{"compound": "Ca2AlCrF10", "space_group": "P-1", "system": "3 GPa", "method": "PBEsol+DMFT", "largest screened d-shell local moment in the paramagnetic phase [μ_B]": 2.932, "maximum equal-time d-shell moment [μ_B]": 3.014}
{"compound": "CrRhNi2", "space_group": "F222", "system": "(001) in-plane biaxial strain of +1.2%", "method": "PBEsol+DMFT", "largest screened d-shell local moment in the paramagnetic phase [μ_B]": 1.846, "maximum equal-time d-shell moment [μ_B]": 2.754, "quasiparticle mass enhancement factor m*/mb": 2.578}
{"compound": "B2 RhIn", "system": "+1.5% axial strain in the [111] direction", "method": "PBEsol+DMFT", "largest screened d-shell local moment in the paramagnetic phase [μ_B]": 0.086, "maximum equal-time d-shell moment [μ_B]": 1.144, "quasiparticle mass enhancement factor m*/mb": 1.145}
{"compound": "MoSe2", "space_group": "C2/m", "system": "at 2 GPa", "method": "PBEsol+DMFT", "largest screened d-shell local moment in the paramagnetic phase [μ_B]": 0.088, "maximum equal-time d-shell moment [μ_B]": 1.733, "quasiparticle mass enhancement factor m*/mb": 1.054}